1. MgZnO2 (Pmc21) with Zr on 3.12% of the Mg sites (6.6×10²⁰ cm⁻³), ordered alloy, periodic array of neutral dopants, at the undoped r2SCAN lattice, site symmetry m: DFT (r2SCAN) (remark: not checked against measurements) mean nearest-neighbor distance of Zr 1.986 Å, shortest nearest-neighbor distance of Zr 1.981 Å, longest nearest-neighbor distance of Zr 1.993 Å, displacement of Zr from the lattice site 0.12 Å, mean nearest-neighbor distance of the replaced atom in the undoped host 1.964 Å
2. α-quartz SiO2(10-10) with 7.6 vicinal silanols per nm², after adsorbing 3.1 HCl per nm², 1.31 nm² cell: r2SCAN+rVV10 mean Bader charge (added Cl bonded to 1 H) -0.45 e, mean Cl-H bond length (added Cl bonded to 1 H) 1.336 Å
3. m-ZrO2, Ge_Zr-Ta_Zr associate, charge 0, spin 1/2, about C1 symmetry: DD-PBE0 on HSE06 geometries (remark: this charge is never the stable one) net spin on all the Ge atoms 0.48 electrons, net spin on all the O atoms 0.46 electrons, net spin on all the Ta atoms 0.01 electrons, net spin on all the Zr atoms 0.05 electrons
4. AlN(0001) with 75% NH2 and 25% NH3 on the top-layer Al sites, intact adsorbed AlEt3, coverage 1.00 per nm²: r2SCAN on r2SCAN+rVV10 geometries (remark: the slab has an unscreened polarization field) shift of the vacuum level by the adsorbate (relative to the adsorbate-free surface) 1.13 eV